Simulation summary

1. orthorhombic magnesium silicon nitride, Mg-site Y (YMg), 1 out of 8: DFT-PBEsol substitution energy E_sub 1.65 eV
2. In6IrSe2S (#1), Se-site Br (BrSe) (5-fold site), 1 out of 6: MACE-MPA-0 (machine-learned potential) substitution energy E_sub -0.36 eV
3. AlSr2BaO4F (#140), Sr-site Bi (BiSr), 1 out of 8: BLYP (remark: doubtful: it includes the strain energy of another functional's geometry) substitution energy E_sub 6.62 eV
4. LiH2AsOF6 (#74), Li-site Mn (MnLi), 1 out of 4: DFT-PBEsol (remark: doubtful: two programs disagree under PBEsol) substitution energy E_sub 3.17 eV
5. Ga3As2Sb (#157), As-site Te (TeAs) (site 2 of 2), 1 out of 12: DFT-r2SCAN (remark: doubtful) substitution energy E_sub 0.69 eV
6. CrN (chromium nitride) (#87), Cr-site Co (CoCr), 1 out of 12: DFT-HSE06 (remark: doubtful: the cells may differ in a second way, such as a distortion that only some of them made, so their differences needn't come from the stated change) substitution energy E_sub 0.61 eV
7. B20 RuGe (#198), Ru-site Se (SeRu), 1 out of 16: PET-OMat-S (machine-learned potential) substitution energy E_sub 2.20 eV
8. Sn4InCu3Sr2 (#115), Cu-site Li (LiCu) (5-fold site), 1 out of 12: r2SCAN+SOC (remark: doubtful: it includes the strain energy of another functional's geometry) substitution energy E_sub -0.32 eV
9. Rh2ZrSc (#225), Zr-site Hf (HfZr), 1 out of 8: MS-B86bl (remark: doubtful: it includes the strain energy of another functional's geometry) substitution energy E_sub -0.19 eV
10. α-quartz GeO2 (P3121), P substituting for Ge, 1 in 9: DFT-PBEsol substitution energy E_sub -0.25 eV
11. NiAs-type PtSn (P63/mmc), Hf substituting for Sn, 1 in 16: r2SCAN+D3(BJ)-ATM substitution energy E_sub -0.90 eV
12. pyrite-type iridium oxide, O-site Si (SiO), 1 out of 32: MACE-MPA-0 (machine-learned potential) substitution energy E_sub 2.51 eV